Q: What does transition-state theory on HSE06-D3(BJ)//r2SCAN+rVV10 give for the reaction [C4H9O3P]H* + MoO2Cl2 → [C4H9O3P]MoO2Cl* + HCl at a full inhibitor layer of butylphosphonic acid (bound by BuPO3H2 + OH* → PC4H10O3* + H2O; 0.7 per nm²) on SiOCH model surface of methylated a-SiO2 (2.8 Si-CH3/nm², 1.4 OH/nm²) (at a gas pressure of 10 Pa, in a 1.45 nm² simulation cell) (remark: not checked against measurements; from a constrained structure, not a true saddle; one patch of a glass that a learned potential made; the constraint may raise the top; the slab may have a lower form; with estimated vibrations)?
A: The Arrhenius activation energy of the reaction from the adsorbed state (400 °C) is 0.61 eV, the log10 of the rate constant of the reaction from the adsorbed state in s⁻¹ (400 °C) is 8.6 and the log10 of the reaction probability per collision (400 °C) is -1.6.